compound; space group; case; method; result
Ba2SnTiO6; P4/mmm; in the unit cell of Pb2SnTiO6; PBE0; calculated band gap 4.07 eV
LuGdTe2; R-3m; -; LDA (VWN); "mean Fermi velocity ⟨v_F⟩ 2.782 10⁵ m/s; largest on-site spin moment 6.795 μ_B"
Ag5PS4Cl2; Amm2; +1.6% (010) biaxial strain, out-of-plane dimension fixed; PBE; "average nearest-neighbor distance 2.362 Å; shortest Cl nearest-neighbour distance 2.632 Å; d_max from Cl to its first coordination shell 2.719 Å"
ordered Hf0.5Ti0.5O2; Pmn2_1; +1.5% equibiaxial strain in (001); PBEsol; average volume per atom 18.6 Å³ per atom